Computed values

Task: estimate the r2SCAN result for Zr4CN in Imma.
Answer: shear modulus 54 GPa and Young's modulus 143 GPa

Task: estimate the r2SCAN result for Sc10Ge3Sb3 in P-62m.
Answer: surface energy γ of the lowest-energy face in its most stable termination 0.68 J/m² and work function ϕ of the energetically favoured termination of the easiest-to-form crystal face 3.92 eV

Task: estimate the r2SCAN result for KLaSe2 in R-3m.
Answer: theoretical density 4.30 g/cm3, energy above the convex hull of competing phases -124 meV atom⁻¹ and energy of cohesion 4.57 eV per atom

Q: What does HSE06+MBD-FI (on r2SCAN+D4's structures) give for orthorhombic NbTe$_3$ in Cmcm (scheme: MBD-FI, parts: layers)?
A: The HSE06+MBD-FI exfoliation energy is 30.5 meV Å⁻².

Q: What does PBEsol give for cubic PrPa$_{15}$N$_{16}$ in Im$\bar{3}$m?
A: The shear modulus is 97 GPa and the Young's modulus is 256 GPa.

Task: estimate the r2SCAN result for trigonal Fe$_2$Co$_3$Ge in P$\bar{3}$m1.
Answer: theoretical density 8.63 g/cm3, energy above the convex hull of competing phases 5 meV atom⁻¹, energy of cohesion 4.76 eV per atom and total DOS at the Fermi energy 0.17 per eV per atom

Task: estimate the r2SCAN result for tetragonal BaRu$_2$Sb$_2$ in I4/mmm.
Answer: magnetic moment per atom 0.00 μB per atom

Task: estimate the r2SCAN+rVV10, against HSE06's band edges result for interstitial C in tetragonal MgHgZn$_2$Se$_4$ in I$\bar{4}$2m.
Answer: donor transition level below the conduction band minimum 1.11 eV and deepest defect level measured from the nearest band edge 0.87 eV